Simulation summary

We ran r2SCAN + one-dimensional multiphonon theory with HSE06 coupling on Au_{Hf} in monoclinic hafnium oxide (P21/c, No. 14) (total spin moment of 0 μB in the +1 charge state and 1 μB in the 0 charge state, with a metastable structure in the 0 charge state) (remark: one charge is never the lowest (negative U); the host also self-traps holes; such values missed their lab check badly, and real capture can be far faster) and found that its direct multiphonon-emission cross section for valence-band hole capture at room temperature, q = 0 is 6e-17 cm². We ran HSE06 + one-dimensional multiphonon theory on a P_{Si}-H_{i} pair in β-silicon nitride (P63/m, No. 176) (total spin moment of 0 μB in the +2 charge state and 1 μB in the +1 charge state, with a metastable structure in the +2 charge state) (remark: a lower electronic state was found; it has rearranged away from the named sites; one charge is never the lowest (negative U); the pair isn't bound at some charges; the carrier changes its orbital on the way; one vibration describes it poorly; such values missed their lab check badly, and real capture can be far faster) and found that its direct multiphonon-emission cross section for valence-band hole capture at room temperature, q = +1 is 1.8e-21 cm², its direct multiphonon-emission cross section for valence-band hole capture at 150 K, q = +1 is 4.6e-23 cm², its direct multiphonon-emission cross section for valence-band hole capture at 450 K, q = +1 is 1.9e-20 cm², its Cp (300 K, direct multiphonon capture, defect charge q = +1 before capture) is 2.1e-14 cm³/s and its Ea(σp) near 300 K, q = +1 before capture is 0.15 eV. We ran r2SCAN + one-dimensional multiphonon theory with HSE06 coupling on Mn_{Si} in 4H-silicon carbide (hexagonal Si site, spin moment 4 μB in charge state -1 and 5 μB in charge state -2) (remark: such values missed their lab check badly, and real capture can be far faster) and found that its electron-capture cross section of the -1 charge state at room temperature, direct multiphonon process is 5.7e-18 cm². When O_{i} in InGaZnO4 (IGZO) (P2/m, No. 10) (cation-ordered structure, total magnetic moment 1 μB for q = +1 and 0 μB for q = 0) is calculated with r2SCAN + one-dimensional multiphonon theory with HSE06 coupling (remark: one charge would lose its carrier to a band; from an extrapolated curve; other routes probably dominate; such values missed their lab check badly, and real capture can be far faster), the electron-capture cross section of the +1 charge state at room temperature, direct multiphonon process is 3.1e-20 cm² and the direct multiphonon-emission cross section for valence-band hole capture at room temperature, q = 0 is 2.6e-21 cm². We ran HSE06 + one-dimensional multiphonon theory on W_{Ga} in β-gallium oxide (C2/m, No. 12) (Ga site with O coordination number 6 and average bond distance 2.00 Å, supercell moment 2 μB for charge +1, 3 μB for charge 0) (remark: the carrier changes its orbital on the way; other routes probably dominate; such values missed their lab check badly, and real capture can be far faster) and found that its electron-capture cross section of the +1 charge state at room temperature, direct multiphonon process is 3.4e-16 cm², its electron-capture cross section of the +1 charge state at 150 K, direct multiphonon process is 1.2e-16 cm², its electron-capture cross section of the +1 charge state at 450 K, direct multiphonon process is 7.8e-16 cm², its direct multiphonon electron capture coefficient at room temperature for the defect in charge state +1 is 7.7e-09 cm³/s and its apparent activation energy for thermally activated electron capture, from σn(T) near 300 K, capture at charge +1 is 0.06 eV. When a Ca_{Ga}-V_{N} pair in wurtzite gallium nitride (overall spin moment 1 μB when the defect charge is +1, 0 μB when it is 0) is calculated with r2SCAN + one-dimensional multiphonon theory with HSE06 coupling (remark: other routes probably dominate; such values missed their lab check badly, and real capture can be far faster), the electron-capture cross section of the +1 charge state at room temperature, direct multiphonon process is 1e-16 cm². When Os_{Si} in alpha-quartz silica (P3221, No. 154) (total spin moment of 3 μB in the -1 charge state and 2 μB in the -2 charge state, with a metastable structure in the -2 charge state) is calculated with HSE06 + one-dimensional multiphonon theory (remark: the repulsion is overstated; depends on where the coupling is taken; such values missed their lab check badly, and real capture can be far faster), the electron-capture cross section of the -1 charge state at room temperature, direct multiphonon process is 1.8e-21 cm², the electron-capture cross section of the -1 charge state at 150 K, direct multiphonon process is 2.5e-23 cm², the electron-capture cross section of the -1 charge state at 450 K, direct multiphonon process is 1.4e-20 cm², the direct multiphonon electron capture coefficient at room temperature for the defect in charge state -1 is 3e-14 cm³/s and the apparent activation energy for thermally activated electron capture, from σn(T) near 300 K, capture at charge -1 is 0.14 eV. When a H_{i}-O_{i} pair in c-silicon (overall spin moment 0 μB when the defect charge is +1, 1 μB when it is 0) is calculated with r2SCAN + one-dimensional multiphonon theory with HSE06 coupling (remark: one charge is never the lowest (negative U); from an extrapolated curve; other routes probably dominate; such values missed their lab check badly, and real capture can be far faster), the direct multiphonon-emission cross section for valence-band hole capture at room temperature, q = 0 is 5.6e-24 cm².